Computed values

HSE06 gives Zr4RuPd [P4/mmm] a density of states within about 0.4 eV of the Fermi level of 0.606 states/eV per atom.
PBEsol predicts that Ag2Sb2Se5S [Cm] has a density of states within about 0.4 eV of the Fermi level of 0.422 states/eV per atom and an energy of mixing from AgSbSe3 and AgSbS3 in the C2/m structure of 1.605 meV/atom.
HSE06 gives neutral interstitial yttrium (Y_i) in Y3Pd12Bi [P4/mmm] (32 atoms per supercell) a density of states within about 0.4 eV of the Fermi level of 0.209 states/eV per atom.
r2SCAN+rVV10 predicts that YFe4P12 [Im-3] has a density of states within about 0.4 eV of the Fermi level of 0.512 states/eV per atom.
LDA gives ScRh3B4 [P63/m] a density of states within about 0.4 eV of the Fermi level of 0.192 states/eV per atom.
r²SCAN gives zinc incorporated on the palladium sublattice (Zn_Pd) (site 1 of 2) in Co3PtPd2 [P3m1] (with 25% zinc) a density of states within about 0.4 eV of the Fermi level of 0.870 states/eV per atom, a spin polarisation near the Fermi level of -62.34 %, a net spin moment of the cell of 12.82 μB and a largest spin moment on one atom of 2.150 μB.
HSE06 predicts that Sr2Au6Zn3 [R-3c] has a density of states within about 0.4 eV of the Fermi level of 0.319 states/eV per atom.
HSE06 gives iron incorporated on the manganese sublattice (Fe_Mn) in MnPt7 [I4/mmm] (1 in every 4 substituted) a density of states within about 0.4 eV of the Fermi level of 0.646 states/eV per atom, a spin polarisation near the Fermi level of -25.32 % and a largest spin moment on one atom of 4.525 μB.
v2-sregTM predicts that W3VS5Se3 [P3m1] has a density of states within about 0.4 eV of the Fermi level of 0.145 states/eV per atom, a spin polarisation near the Fermi level of -26.80 % and a largest spin moment on one atom of 0.849 μB.
HSE06 gives germanium incorporated on the carbon sublattice (Ge_C) in perovskite Ti3AlC (1 in every 8 substituted) a density of states within about 0.4 eV of the Fermi level of 0.494 states/eV per atom.
PBEsol predicts that Hf2TaNb3C6 [P-3m1] has a density of states within about 0.4 eV of the Fermi level of 0.304 states/eV per atom.
r2SCAN+SOC predicts that a neutral Al vacancy in V6MoAl [Pm-3] (32-atom cell) has a density of states within about 0.4 eV of the Fermi level of 1.180 states/eV per atom.
PBEsol predicts that neutral boron in an interstitial position (B_i) in BaNi2Ga2 [I4/mmm] (25 atoms per supercell) has a density of states within about 0.4 eV of the Fermi level of 0.628 states/eV per atom.
r²SCAN gives phosphorus incorporated on the germanium sublattice (P_Ge) (next to 2 Ge and 2 Sn) in SnGe [P-4m2] (1 in every 16 substituted) a density of states within about 0.4 eV of the Fermi level of 0.131 states/eV per atom.
r²SCAN gives PtPdNi2Ge4 [Pm] a density of states within about 0.4 eV of the Fermi level of 0.322 states/eV per atom.
HSE12s predicts that NbFeGe [Pnma] has a density of states within about 0.4 eV of the Fermi level of 0.411 states/eV per atom.
PBEsol gives a neutral hafnium vacancy (V_Hf) in HfTiCo2Cu2Al2 [P-4m2] (32 atoms per supercell) a density of states within about 0.4 eV of the Fermi level of 0.737 states/eV per atom, a spin polarisation near the Fermi level of -1.64 %, a net spin moment of the cell of 0.681 μB and a largest spin moment on one atom of 0.146 μB.
r²SCAN gives a neutral P vacancy (next to 3 Cu) in Ca2AuCuP2 [P-6m2] (24-atom cell) a density of states within about 0.4 eV of the Fermi level of 0.272 states/eV per atom.
r2SCAN+SOC predicts that zirconium incorporated on the hafnium sublattice (Zr_Hf) (site 1 of 2) in CaHf3N4 [P63/mmc] (with 16.7% zirconium) has a density of states within about 0.4 eV of the Fermi level of 0.224 states/eV per atom.
PBEsol predicts that Sc5Co4Ni [P4/mmm] has a density of states within about 0.4 eV of the Fermi level of 0.573 states/eV per atom, a spin polarisation near the Fermi level of 11.18 % and a largest spin moment on one atom of 0.494 μB.
PBEsol predicts that a neutral rhodium vacancy (V_Rh) in Ca2RhAl3 [R-3m] (24 atoms per supercell) has a density of states within about 0.4 eV of the Fermi level of 0.535 states/eV per atom.
HISS predicts that neutral interstitial aluminum (Al_i) in Y4AlCl5 [P-1] (30 atoms per supercell) has a density of states within about 0.4 eV of the Fermi level of 0.294 states/eV per atom.
vdW-DF3-opt1 gives a neutral indium vacancy (V_In) in Y5InAl2 [Fmmm] (32 atoms per supercell) a density of states within about 0.4 eV of the Fermi level of 1.235 states/eV per atom.
HSE06 predicts that selenium incorporated on the boron sublattice (Se_B) in alpha-MoB2 [P6/mmm] (with 6.25% selenium) has a density of states within about 0.4 eV of the Fermi level of 0.198 states/eV per atom.